| formula | case | theory | remark | shortest Si–I bond length [Å] | d$_{max}$(Si–I) [Å] | height above the topmost non-hydrogen atom of the adsorbate-free surface [Å] |
|---|---|---|---|---|---|---|
| amorphous SiO2 with 4.1 OH per nm² | Si atom (in a molecule with no bond to the surface; bonded to 4 I) of intact adsorbed SiI4, coverage 0.69 per nm² | r²SCAN+rVV10 | one small patch, and a learned potential made the glass; the surface is metastable, as it has a lower form | 2.42 | 2.46 | 0.5 |